Calculated properties

| crystal | space group | system | functional | remark | result | lab value |
|---|---|---|---|---|---|---|
| Ni7Au2 | #189 | - | LDA | - | density of states within about 0.2 eV of the Fermi level 1.927 states/eV per atom; spin polarisation near the Fermi level -79.72 %; largest spin moment on one atom 0.759 μB | - |
| Mg3Cu4In | #139 | - | PBEsol+D3(BJ) | - | density of states within about 0.2 eV of the Fermi level 0.235 states/eV per atom | - |
| 1T-HfTe2 | P-3m1 | -0.8% uniaxial strain along [11-20] | HSE06+D3(BJ) | - | density of states within about 0.2 eV of the Fermi level 0.101 states/eV per atom | - |
| GdNiMg4Ge2 | #166 | constrained to the GdNiAl4Ge2 lattice | PBEsol | - | density of states within about 0.2 eV of the Fermi level 0.434 states/eV per atom; spin polarisation near the Fermi level 2.70 %; largest spin moment on one atom 6.797 μB | - |
| TaMoRuNi5 | #25 | - | r2SCAN | - | density of states within about 0.2 eV of the Fermi level 1.132 states/eV per atom | - |
| CuAl2-type FeGe2 | - | uniaxial strain ∥ [001]: -1.5% | WC | - | density of states within about 0.2 eV of the Fermi level 0.465 states/eV per atom; spin polarisation near the Fermi level -14.50 %; largest spin moment on one atom 1.280 μB | unstrained FeGe2 (I4/mcm): ordered moment 1 μB (for Fe, 4.2 K, approximate) |
| Mg2Sc2Pt3 | #166 | (0001) biaxial strain, ε = +3% | SCAN+rVV10 | - | density of states within about 0.2 eV of the Fermi level 0.539 states/eV per atom; energy relative to the unstrained cell 20.82 meV/atom; mean in-plane stress, positive in tension 6.286 GPa | - |
| Rh8Cu | #139 | - | vdW-DF2 | - | density of states within about 0.2 eV of the Fermi level 2.074 states/eV per atom | - |
| IrTi7 | #225 | - | PBEsol | - | density of states within about 0.2 eV of the Fermi level 1.758 states/eV per atom | - |
| TiSe3 | #63 | - | r2SCAN | - | density of states within about 0.2 eV of the Fermi level 0.069 states/eV per atom | - |
| V8Cr | #139 | constrained to the Ti8Cr lattice | PBEsol | - | density of states within about 0.2 eV of the Fermi level 2.024 states/eV per atom | - |
| AgSe | #87 | uniaxial strain ∥ [001]: -1.2% | r2SCAN | - | density of states within about 0.2 eV of the Fermi level 0.330 states/eV per atom; energy relative to the unstrained cell 1.314 meV/atom; uniaxial stress, positive in tension -1.486 GPa | - |
| Mn6CN2 | #162 | at 10 GPa | LDA | doubtful: it relaxed to a cell whose proportions differ from the given one's by over 8% | density of states within about 0.2 eV of the Fermi level 1.057 states/eV per atom; largest spin moment on one atom 0.000 μB | - |
| Mg2Au2Ga | #127 | - | PBEsol | - | density of states within about 0.2 eV of the Fermi level 0.318 states/eV per atom; energy relative to the Immm structure 4.08 meV/atom | - |
| Ti2MnNi2CoAl2 | #115 | - | LDA | - | density of states within about 0.2 eV of the Fermi level 0.639 states/eV per atom | - |
| PdHF6 | #12 | (001) biaxial strain, ε = +0.75% | SG4 | doubtful: the average over energy may be far from the value at the Fermi level itself, and can even change the other way | density of states within about 0.2 eV of the Fermi level 0.757 states/eV per atom | - |
| MgCoPt2B | #123 | constrained to the MgCoNi2B lattice | vdW-DF | doubtful: the average over energy may be far from the value at the Fermi level itself, and can even change the other way | density of states within about 0.2 eV of the Fermi level 0.214 states/eV per atom | - |
| ordered W3Se0.5S1.5 | #38 | - | SCAN | - | density of states within about 0.2 eV of the Fermi level 0.655 states/eV per atom | - |
| MgSiB4 | P6/mmm | - | PBEsol | - | density of states within about 0.2 eV of the Fermi level 0.155 states/eV per atom | - |
| Hf2V2SiGe | #107 | - | r2SCAN | - | density of states within about 0.2 eV of the Fermi level 0.464 states/eV per atom | - |
| MoCu | #51 | - | PBEsol | - | density of states within about 0.2 eV of the Fermi level 0.738 states/eV per atom; mean Fermi velocity 3.775 10⁵ m/s | - |
| AlV4Mo5 | #123 | - | r2SCAN | - | density of states within about 0.2 eV of the Fermi level 1.003 states/eV per atom | - |
| Co2Mg3 | P-3m1 | on the lattice of Co2In3 | rMS-RPBEl | - | density of states within about 0.2 eV of the Fermi level 0.686 states/eV per atom; spin polarisation near the Fermi level -36.32 %; largest spin moment on one atom 1.561 μB | - |
| Sc4SbS3 | #25 | - | HSE06 | doubtful: the k-mesh, or the interpolation on it, may be too coarse | density of states within about 0.2 eV of the Fermi level 0.329 states/eV per atom | - |
| Rh2CoNiAl4 | #166 | constrained to the Rh2CoPtAl4 lattice | r2SCAN | - | density of states within about 0.2 eV of the Fermi level 0.282 states/eV per atom; spin polarisation near the Fermi level 37.43 %; largest spin moment on one atom 1.268 μB | - |
| LaNiSb | #194 | (10-10) biaxial strain, ε = +1.2% | PBEsol | - | density of states within about 0.2 eV of the Fermi level 0.524 states/eV per atom; energy relative to the unstrained cell 1.965 meV/atom; mean in-plane stress, positive in tension 1.157 GPa | - |
| A15 Ti3Ir | - | uniaxial strain ∥ [001]: +2% | HSE06 | - | density of states within about 0.2 eV of the Fermi level 0.766 states/eV per atom; energy relative to the unstrained cell -1.214 meV/atom; uniaxial stress, positive in tension -0.355 GPa | - |
| GaSb | #119 | - | r2SCAN | - | density of states within about 0.2 eV of the Fermi level 0.355 states/eV per atom; mean Fermi velocity 12.82 10⁵ m/s; energy relative to the wurtzite structure 286.7 meV/atom | - |
| Mo2NiPt | #25 | - | r²SCAN+SOC | - | density of states within about 0.2 eV of the Fermi level 0.769 states/eV per atom; mean Fermi velocity 3.372 10⁵ m/s | - |
| La2Li2HfZrPt4 | C222 | - | PBEsol | - | density of states within about 0.2 eV of the Fermi level 0.664 states/eV per atom; shear modulus (Hill average) 19.52 GPa; Young's modulus (Hill average) 55.15 GPa; Poisson's ratio (Hill average) 0.412; longitudinal speed of sound in a polycrystal 3.464 km/s; transverse speed of sound in a polycrystal 1.337 km/s | - |
| RuPt2Ni2Ga5 | #99 | at 2 GPa | LDA | - | density of states within about 0.2 eV of the Fermi level 0.432 states/eV per atom | - |
| K2NbCl2Br4 | C2/m | at 1.5 GPa | r2SCAN | - | density of states within about 0.2 eV of the Fermi level 0.942 states/eV per atom | - |